First-principles data

MgV2O6 (C2/c), (001) surface, 8.1 Å film / PBEsol+U (remark: doubtful: it includes the strain energy of another functional's geometry) / surface energy σ 0.94 J m⁻²
LiPoO$_2$Br (P2$_1$/m, monoclinic), (0 0 1) slab, slab thickness = 7.2 Å / DFT (PBEsol) / surface energy σ 0.78 J m⁻²
BaCaZn (P4/mmm), (110) surface, 8.2 Å film / DFT (r2SCAN) / surface energy σ 0.46 J m⁻²
La$_3$Ni$_2$Si$_3$ (Cmcm, orthorhombic), (0 0 1) slab, slab thickness = 7.6 Å / N12 (remark: doubtful: it includes the strain energy of another functional's geometry) / surface energy σ 1.45 J m⁻²
Nb$_3$Ga$_2$C (P4$_1$32, cubic), (0 0 1) slab, slab thickness = 5.3 Å / SOGGA (remark: doubtful: it includes the strain energy of another functional's geometry) / surface energy σ 2.80 J m⁻²
V$_4$Pd (Fmmm, orthorhombic), (1 0 0) slab, slab thickness = 9.2 Å / hybrid DFT (HSE06) (remark: doubtful: it includes the strain energy of another functional's geometry) / surface energy σ 2.49 J m⁻²
CoPtCuAl$_5$ (P4mm, tetragonal), (1 1 0) slab, slab thickness = 4.0 Å / DFT (PBEsol) / surface energy σ 1.56 J m⁻²
ZrNiGe (P6$_3$mc, hexagonal), (11$\bar{2}$0) slab, slab thickness = 8.1 Å / PET-OMat-S (machine-learned potential) / surface energy σ 1.92 J m⁻²